DFT results

According to r2SCAN, trigonal HfInSbO6 in P-31c has a shear modulus of 78.3 GPa, a Young's modulus of 203 GPa, a Poisson ratio of 0.30, a density of 7.62 g/cm³, a hydrostatic bulk modulus of 162 GPa and a universal anisotropy index of 0.25.
At the r2SCAN+rVV10 level, LaInAs in P4/nmm shows a shear modulus of 29.8 GPa, a Young's modulus of 77.0 GPa, a Poisson ratio of 0.29, a density of 6.45 g/cm³, a hydrostatic bulk modulus of 61.9 GPa and a universal anisotropy index of 3.0.